DFT results

Calculations on BaZn2Si2O7 (Cmcm) (at 300 K) with r²SCAN yield a cubic anharmonic force as a percentage of the harmonic force at classical thermal displacements of 15, a four-phonon scattering as a percentage of all scattering of heat-carrying phonons of 11 and a percentage of lattice thermal conductivity from wave-like tunnelling of 11.
Calculations on triclinic SnAg2BaTeS3 (P1) with r²SCAN (remark: signs depend on the cell's orientation) yield a d33 (SHG) of -6.67 pm/V, a d14 (SHG) of -5.13 pm/V, a d16 (SHG) of -1.04 pm/V and a d11 (SHG) of 0.27 pm/V.